Calculated properties

crystal & space group & system & theory & result \\
\hline
K2MnH6 & Fm-3m & Bi substitutional on Mn (Bi_Mn), substituted fraction x = 1/4 & DFT (r2SCAN) & length of lattice vector a 8.238 Å; average distance from the dopant site to its 6 nearest neighbors 2.029 Å; relative change in mean atomic volume 3.701 % \\
Fe6NiPtN2 & Fm-3m & - & PET-OMat-S (machine-learned potential) & formation energy per atom -0.13 eV/atom \\
Mn2Fe4Co & R3m & - & MEAM (force field) & lowest q = 0 optical phonon frequency ν_opt (minus sign if imaginary) 42.12 1/cm \\
Sc2IrCrO8 & Cmmm & - & DFT (r2SCAN) & density of electronic states g(E) within roughly 0.4 eV on either side of the Fermi level 0.291 states/eV per atom; spin polarization P close to the Fermi level 60.09 %; max. atomic spin moment ms 1.384 μB \\